{"compound": "O vacancy with added F near the interface of orthorhombic HfO₂(100) on amorphous SiO₂", "system": "within orthorhombic-phase HfO₂ at a distance of 0.7 Å from interface 1", "method": "HISS", "remark": "one site in one model; a lower state of another sort isn't counted; not checked against measurements", "passivation reaction energy (negative if exothermic) exchanging atoms with F₂ molecules, Fermi level at mid-gap of orthorhombic HfO₂ [eV]": -4.89, "passivation reaction energy (negative if exothermic) from HF, releasing 1/2 H2 (Fermi level at mid-gap of orthorhombic HfO2) [eV]": -1.85}
{"compound": "oxygen vacancy with incorporated fluorine near the interface between amorphous Hf₀.₅Zr₀.₅O₂ and the amorphous SiO₂ beneath it", "system": "0.3 Å from interface 1 on the amorphous Hf₀.₅Zr₀.₅O₂ side", "method": "HISS", "remark": "one site in one model; a lower structure may be missing; not checked against measurements", "passivation energy with respect to molecular F₂ for E_F at midgap of amorphous Hf₀.₅Zr₀.₅O₂ (exothermic < 0) [eV]": -4.90, "reaction energy of passivation by HF with release of 1/2 H₂, Fermi level at midgap of amorphous Hf₀.₅Zr₀.₅O₂ (negative = exothermic) [eV]": -1.86}
{"compound": "an N dangling bond (backed by two Si and one Ga) with added F near the interface of Si3N4 on the polar faces of Al0.25Ga0.75N", "system": "1.3 Å into the amorphous Si3N4 from interface 1, the metal face, (0001), of Al0.25Ga0.75N against Si3N4", "method": "r²SCAN", "remark": "one site in one model; the site was built around H, so may be tight; a lower structure may be missing; the passivant doesn't stay bonded at the defect; the defect moves or rebonds away from this site; not checked against measurements", "passivation energy ΔE_pass w.r.t. molecular F₂ at E_F − E_VBM = E_g/2 in Al₀.₂₅Ga₀.₇₅N (< 0 if exothermic) [eV]": -2.28, "ΔE_pass for HF → 1/2 H₂ passivation (exothermic < 0), E_F at midgap of Al₀.₂₅Ga₀.₇₅N [eV]": 0.53}
{"compound": "Ge dangling bond with three O back-bonds plus an added F atom near the interface between GeO₂ and Ge(110)", "system": "2.0 Å from interface 2 on the amorphous GeO₂ side", "method": "r²SCAN", "remark": "one site in one model; the site was built around H, so may be tight; a lower structure may be missing; not checked against measurements", "passivation energy E_pass vs. molecular F₂ (E_F = E_v + E_g/2 of Ge, exothermic if negative) [eV]": -4.26, "defect passivation energy with HF as the reactant and 1/2 H₂ as the byproduct (Fermi energy at the center of the germanium bandgap, negative if exothermic) [eV]": -1.45}